DFT results

At the r2SCAN + T-matrix and Boltzmann transport level, Hf on C's site in 3C-SiC [F-43m] (charge +2, Hf relaxed off the site, like an interstitial beside a vacancy, no free-carrier scattering) (remark: this method missed its lab check on dopants that give free carriers; the defect's scattering is probably a little low; may not be converged in the phonon mesh) shows a number density of defects degrading the 300 K lattice thermal conductivity by 10% of 8.7e+17 cm⁻³ and a number density of defects degrading the 300 K lattice thermal conductivity by 50% of 1.8e+19 cm⁻³.